With hybrid DFT (HSE06), we obtain for neutral As on the B site (site 3 of 4) in B₃P₂As (#25) (24-atom cell) a theoretical widest gap near the Fermi level of 0.476 eV and a theoretical gap between filled and empty levels of 0.000 eV.
With r2SCAN+rVV10, we obtain for CoPtCu (P4mm) a net moment of 0.70 μB/atom.
Calculations on the Pt-Sn compound PtSn₂ (#14) with MS-PBEl (remark: doubtful: it includes the strain energy of another functional's geometry) yield an energy of formation of -0.47 eV/atom.
With GW (G0W0@HSE06), we obtain for Cs2MgI4 (I4/mmm) a theoretical band gap of 4.93 eV.
Calculations on the (100) surface of Ag2ClBr (Fmm2) (11.2 Å film) with DFT (LDA) yield a theoretical band gap of 1.43 eV.
Calculations on the (110) surface of platinum palladium phosphide (PtPd₃P) (#12) (10.6 Å film) with rev-vdW-DF2 yield a work function of 4.94 eV.
Calculations on the (101̄0) surface of Co-Ni compound Co₅Ni (#189) (11.1 Å film) with BEEF-vdW (remark: doubtful: it includes the strain energy of another functional's geometry) yield a surface energy of 2.59 J/m2.
Calculations on scandium manganese aluminum silicide (Sc₃MnAl₃Si₂) (#189) with DFT (r2SCAN) (remark: not the ground state) yield a theoretical band gap of 0.00 eV.